{"compound": "bare cobalt(0001) versus amorphous SiO2, OH coverage 4.1 nm⁻²", "system": "initial uptake of bis(ethylbenzene)molybdenum with no inhibitor, precursor at 10 Pa", "method": "transition-state theory on optB88-vdW//r2SCAN+rVV10 (no better than guessing on published processes)", "remark": "r2SCAN+rVV10 missed its lab check on sticking probabilities; first steps on ideal surfaces, not a film's selectivity; one patch of a glass that a learned potential made; the limits are for a further step that takes 1 s or no time; the slab has a lower form; this approach missed its lab check on selectivity; uptake on Co(0001) may be too high; uptake on SiO2 is rough", "lower limit of log_10[R_uptake(Co(0001))/R_uptake(SiO2)] at 150 °C": 0.0, "lower limit of log_10[R_uptake(Co(0001))/R_uptake(SiO2)] at 250 °C": 2.0, "lower limit of log_10[R_uptake(Co(0001))/R_uptake(SiO2)] at 350 °C": 2.6, "orders of magnitude by which uptake on Co(0001) is faster than on SiO2 at 150 °C, upper limit": 3.2, "orders of magnitude by which uptake on Co(0001) is faster than on SiO2 at 250 °C, upper limit": 6.3, "orders of magnitude by which uptake on Co(0001) is faster than on SiO2 at 350 °C, upper limit": 8.4}